First-principles data

r2SCAN gives Au in an interstitial position in ordered Hf0.5Zr0.5O2 (Cmmm, No. 65) a Bader charge of the Au atom (defect charge +5) of 1.59 e, a Bader charge of the Au atom (defect charge +4) of 1.28 e, a Bader charge of the Au atom (defect charge +3) of 1.04 e, a Bader charge of the Au atom (defect charge +1) of 0.29 e and a Bader charge of the Au atom (defect charge -1) of -0.51 e.